| crystal | space group | case | method | remark | result |
|---|---|---|---|---|---|
| MgCl2 | Pnnm | - | DFT (PBEsol) | without LO-TO splitting | highest-frequency Γ mode without LO–TO splitting 317 cm⁻¹ |
| Ag2In | Cm | +2.4% biaxial strain in the (001) plane | MACE-MPA-0 (machine-learned potential) | doubtful | V/N 19.4 Å³ per atom |